Computed values

| Compound | Space group | System | Method | Remark | Result |
|---|---|---|---|---|---|
| amorphous Si3N4 with 4.3 NH2 and 4.3 NH per nm² | - | reaction [C2H3O2]* + Mo(C6H6)2 → [C2H3O2]Mo(C6H6)* + C6H6 at a full inhibitor layer of acetic acid (bound by AcOH + NH2* → C2H3O2* + NH3; 4.3 per nm²), less one molecule per cell,, 1.16 nm² cell, gas at 10 Pa | transition-state theory on HSE06-D3(BJ)//r²SCAN+rVV10 | not checked against measurements; a structure isn't fully relaxed; from a constrained structure, not a true saddle; its edge-sharing tetrahedra may be unusually reactive; one patch of a glass that a learned potential made; the separated products may be too high; the slab has a lower form; the true top may be higher; with estimated vibrations | log10 of the site-normalised net rate (s⁻¹) at 150 °C, parallel reactions not considered 0.0; log10 of the site-normalised net rate (s⁻¹) at 250 °C, parallel reactions not considered 0.0; log10 of the site-normalised net rate (s⁻¹) at 350 °C, parallel reactions not considered -0.1 |
| Re(0001) with 1.0×10¹⁴ O/cm² on its terrace | - | etch step *ReO + *O → ReO2(g) (the Re is an adatom, and takes O from the terrace), 1.05 nm² surface cell | transition-state theory on RPBE//r²SCAN+rVV10 | not checked against measurements; the products lie above the transition state | log10[k(25 °C)/s⁻¹] for crossing the barrier 1.0; log10[k(250 °C)/s⁻¹] for crossing the barrier 5.8; log10[k(600 °C)/s⁻¹] for crossing the barrier 8.4 |
| otherwise hydrogen-terminated Si(110) surface | - | reaction GeCl4(g) → GeCl3* + Cl* (dissociative adsorption) at two top atoms that surface each other across a trough (bare Si and bare Si), 1.25 nm² surface cell | r²SCAN+rVV10 | - | d_Ge-Si (new bond, final state) 2.45 Å; d_Cl-Si (new bond, final state) 2.08 Å |
| La-doped brookite TiO2 (2 La on Ti sites and 1 oxygen vacancy per 16 f.u.) | - | most stable of the configurations tested, unstressed | r²SCAN+rVV10 | this method missed its lab check; the rutile cell is partly reconstructed; the rutile cell can't hold a distortion that may lower it; the brookite cell is partly reconstructed; these methods wrongly put other TiO2 phases below rutile; the brookite cell's phonons weren't tested | total energy referenced to the rutile polymorph -57.5 meV per formula unit |
| pristine am-InGaZnO4 surface | - | C atom (bonded to O and Co) of intact adsorbed CoCp(CO)2, adsorbed at an areal density of 0.86/nm² | r²SCAN ΔSCF on r²SCAN+rVV10 geometries | its lab check passed, but had no case like this; one small patch, and a learned potential made the glass; a bond of the surface opens; less sure, as electrons probably drifted into a level that the hole pulls down | C 1s core ionization energy (relative to the vacuum level of the surface with no adsorbate, calibrated using one experimental peak) 292.96 eV |
| Na3Pt4Ge4 | I-43m | r2SCAN structure | HSE06 + Boltzmann transport with a constant mean free path | the same calculation in r2SCAN missed its lab check | effective carrier density derived from the magnitude of the averaged Hall coefficient at 295 K 1.97 ×10²² cm⁻³; Hall mobility μH at 295 K per nanometer of mean free path 1.26 cm2/V·s |
| aqueous cleavage of the Si-Si bond of Si(SiH3)(CH3)(OH)-SiH3 (a cluster model of silicon with carbon) by OH⁻ | - | plus 3 explicit H2O, etchant conc. 1 M, proceeding associatively | ωB97M-V/C-PCM//B3LYP-D4 | this method missed its lab check | Gibbs energy ΔG of the post-reactive complex relative to the reactants at infinite separation (25 °C) -106.6 kJ/mol |
| Si(001)-(2×1):Cl with a single Ge atom directly beneath the reaction site | - | reaction H2(g) + Cl* → H* + HCl(g) (exchange with a surface group; the two bonds swap partners) at a surface Si atom, 2.36 nm² surface cell | transition-state theory on r²SCAN+rVV10 | not checked against measurements | log10 of the reaction rate per free site in s⁻¹ from the gas at 1 Torr and 400 °C -10.8; log10 of the reaction rate per free site in s⁻¹ from the gas at 1 Torr and 600 °C -7.3; log10 of the reaction rate per free site in s⁻¹ from the gas at 1 Torr and 800 °C -5.1; log10 of the reaction rate per free site in s⁻¹ from the gas at 1 Torr and 1000 °C -3.6 |
| HNEt2 adsorbed on hydroxylated α-Al2O3(0001), with 15.3 bridging OH per nm² | - | molecularly adsorbed at 0.73 per nm² | r²SCAN+rVV10 | - | smallest H-acceptor separation among surface-donated O-H···N hydrogen bonds 1.96 Å; largest-magnitude change in C-H bond length on adsorption (signed) -0.012 Å; largest-magnitude change in C-N bond length on adsorption (signed) 0.010 Å |
| magnesium oxide (MgO) | Fm-3m | Ge_Mg, charge +2, atom: O with 1 Ge at 1.94 Å and 5 Mg at 2.14 to 2.33 Å, 1.9 Å from the defect | PBEsol ΔSCF on r²SCAN geometries | such values missed their lab check | O 1s core-level binding energy shift from the defect-free crystal 1.49 eV |
| fluorine substituting for oxygen in amorphous gallium zinc oxide with Ga:Zn = 1:2 | - | O site originally coordinated by Ga (1.82 Å) and two Zn (1.92 and 1.99 Å) | HSE | a learned potential made the glass; not checked against measurements; one site in one model | energy of the oxygen vacancy filling reaction with half a molecule of F2 (defect charge 0 unfilled and +1 filled, Fermi level at the conduction band minimum, negative if favoured) -4.38 eV; energy of the oxygen vacancy filling reaction with half a molecule of F2 (defect charge +2 unfilled and +1 filled, Fermi level at the conduction band minimum, negative if favoured) -5.72 eV |
| amorphous Ta2O5 surface with an OH density of 4.7 nm⁻² | - | reaction C5H13O3Si* + H* → C5H14O3Si at a full inhibitor layer of trimethoxy(propyl)silane (bound by Si(nPr)(OMe)3 + H* → SiC5H13O2* + CH4O; 1.6 per nm²), 1.27 nm² supercell | transition-state theory on HSE06-D3(BJ)//r²SCAN+rVV10 | r2SCAN+rVV10 missed its lab check on layers' densities and losses; a higher saddle may lie on the way; one patch of a glass that a learned potential made; other bonds change too; the loss may only thin the layer; the slab has a lower form | log10 of the site-normalised net rate (s⁻¹) at 150 °C, parallel reactions not considered -8.2; log10 of the site-normalised net rate (s⁻¹) at 250 °C, parallel reactions not considered -2.8; log10 of the site-normalised net rate (s⁻¹) at 350 °C, parallel reactions not considered -0.2; log10 of the site-normalised net rate (s⁻¹) at 450 °C, parallel reactions not considered 1.5 |